DFT results

We ran r²SCAN on Ni3N in P-6m2 (on the lattice of Mn3N) and found that its N(E) within ~0.2 eV of E_F is 0.616 states/eV per atom, its avg. Fermi velocity v_F is 2.868 10⁵ m/s, its spin polarisation of the electronic states near the Fermi level is -46.67 % and its largest atomic spin magnetic moment is 0.708 Bohr magnetons.
We ran MACE-MPA-0 (machine-learned potential) on cubic MgZrNi4 in F-43m and found that its bulk modulus B is 154 GPa.
When tetragonal ZrCoNiSi2 in I-4m2 is calculated with LAK (remark: doubtful: it includes the strain energy of another functional's geometry), the ΔH_f is -0.69 eV/atom.
We ran HSE on trigonal CsCdGaCl6 in P312 (using the CsPbGaCl6 cell parameters) and found that its calculated lowest direct bandgap is 4.515 eV.
We ran PET-OMat-S (machine-learned potential) on LuPt2Si2 in I4/mmm (on the lattice of LuCr2Si2) (remark: without LO-TO splitting) and found that its top zone-centre optical mode is 536 cm⁻¹.
When orthorhombic ordered ScP0.25As0.75 in Cmmm (-1.5% uniaxial deformation along [010]) is calculated with PET-OMat-S (machine-learned potential) (remark: without LO-TO splitting), the top zone-centre optical mode is 301 cm⁻¹.
Experimentally, TaAl (phase not stated) has a formation enthalpy of -19.2 kcal/mol (298 K). When TaAl in P-6m2 is calculated with LDA, the ΔH_f is -0.17 eV/atom.
We ran r2SCAN+SOC on hexagonal LiLuZn in P-62m and found that its N(E) within ~0.4 eV of E_F is 0.725 states/eV per atom.